## GeCr2SiSe6, In substituting for Si in a sheet, 1 in 4
DFT (PBE) results
lattice constant a: 6.377 Å
height between the outermost atoms: 3.411 Å
mean distance from the doped site to its 4 nearest neighbours: 2.602 Å
change in area per atom: 1.782 %

## HfSn [P2₁3]
DFT (PBEsol) results
lattice constant a: 5.598 Å
density: 11.25 g/cm³
mean distance to the nearest neighbour: 2.909 Å
shortest distance between two atoms: 2.909 Å
observed: a = 5.594 Å (FeSi type (B20))

## ordered Cu₂Sb₀.₂₅As₀.₇₅ [Amm2], Sn substitutional on As (site 1 of 2), 1/6 substitution
DFT (PBE) results
lattice constant a: 3.884 Å
lattice constant b: 7.803 Å
lattice constant c: 12.10 Å
mean distance from the doped site to its 9 nearest neighbours: 2.750 Å
change in volume per atom: 1.686 %

## ordered Zr₀.₅Ti₀.₅PtSi [Pmn2₁]
DFT (r2SCAN) results
lattice constant a: 3.856 Å
lattice constant b: 6.505 Å
lattice constant c: 7.461 Å